Computed values

## amorphous SiO₂ with a surface F coverage of 4.1 nm⁻², etch step (*O)SiF3 + HF(g) + HF(g) → *OH + HF(g) + SiF4(g) (HF breaking the last Si-O back bond, with a second HF as the proton's relay; once the site has reacted with 1 HF), at the Si atom initially coordinated to three F at 1.56, 1.57 and 1.57 Å and one O at 1.61 Å, breaking the 1.61 Å bond, 1.45 nm² supercell
HSE06-D3(BJ)//r²SCAN+rVV10 results
remark: r2SCAN+rVV10 missed its lab check on barriers; one patch of a glass that a learned potential made; one site of one small amorphous model; the surface is metastable, as it has a lower form
activation barrier relative to the adsorbed reactants: 0.82 eV
energy of the transition state with respect to the infinitely separated reactants: 0.21 eV
reverse barrier from the adsorbed products: 1.04 eV
effective barrier (largest energy rise from an earlier to a later state along the pathway, including desorption): 0.82 eV

## (111)-oriented silicon in which every top surface atom carries one H atom, etch step (*Si)3Si• + SF4(g) → (*Si)3SiF + SF3(g) (the dangling bond taking F from SF4), cell area 1.15 nm²
HSE06-D3(BJ)//r²SCAN+rVV10 with a ωB97M-V cluster correction results
remark: r2SCAN+rVV10 missed its lab check on barriers; semilocal DFT tends to lower or remove radicals' barriers
activation barrier relative to the adsorbed reactants: 0.47 eV
energy of the transition state with respect to the infinitely separated reactants: 0.18 eV
effective barrier (largest energy rise from an earlier to a later state along the pathway, including desorption): 0.47 eV